We ran r2SCAN on a (101)-oriented tetragonal AgF₂ surface in #140 (slab thickness = 8.6 Å) and found that its average distance from each atom to its closest neighbor is 2.022 Å, its height difference between the highest and lowest nuclei in the film is 8.146 Å and its shortest interatomic distance d_min is 1.965 Å.
When I-site Te in orthorhombic AgHgSI in #19 (1-in-8 replacement) is calculated with PBEsol, the substitution energy E_sub is 1.6 eV.
We ran r2SCAN on a (100)-oriented monoclinic RuCoNi surface in #12 (slab thickness = 10.5 Å) and found that its surface formation energy is 2.5 J/m2.
Experimentally, undoped CuGaSe2 (chalcopyrite, I-42d) has a band gap of 1.67 eV (direct). When Cu-site Cr in chalcopyrite CuGaSe₂ in #122 (1-in-8 replacement) is calculated with HISS (remark: doubtful), the computed largest gap near E_F is 1.265 eV.
When a (101)-oriented tetragonal Ti₄CrGe₃ surface in #140 (slab thickness = 4.4 Å) is calculated with r2SCAN, the computed VBM–CBM gap is 0.0 eV.
When rhombohedral NaRhSe₂ in #166 is calculated with HSE06 (remark: doubtful), the directionally averaged hole effective mass (harmonic mean) is 2.245 m_0.
We ran PBEsol on the neutral Cu interstitial in trigonal CsMnO₆At in #149 (27-atom supercell, referenced to the pure elements) and found that its E_f is 2.0 eV.
We ran PET-OMat-S (machine-learned potential) on orthorhombic Pd₅PtGe₃ in #38 and found that its G_H is 36.36 GPa, its Young's modulus (Voigt–Reuss–Hill average) is 101.0 GPa, its highest phonon frequency at q = 0 for the cell used in the calculation is 230.6 cm^-1, its Pt₂Ge–Pd₂Ge mixing energy (P6̄2m endmembers as reference) is -18.05 meV/atom, its Poisson's ratio (Hill) is 0.389 and its aggregate compressional wave velocity V_P is 4.222 km s⁻¹.
When tetragonal Rh₃CoAl₄ in #123 is calculated with v2-sregTM, the DOS within ~0.4 eV of E_F is 0.274 states/eV per atom, the spin polarization P close to the Fermi level is 21.54 % and the largest atomic spin magnetic moment is 0.558 μ_B.
We ran r2SCAN+rVV10 on Zr-site Bi in monoclinic Sr₂ZrPbO₆ in #14 (1-in-4 replacement) and found that its M_tot per cell is 0.999 μ_B and its largest atomic spin magnetic moment is 0.132 μ_B.
We ran r2SCAN on Ga-site Li in tetragonal Cu₇GaSi₂ in #139 (1-in-5 replacement) and found that its substitution energy E_sub is 0.2 eV.
We ran HSE06 on orthorhombic Ta₃NbW₅ in #44 and found that its heat of formation is -0.1 eV/atom.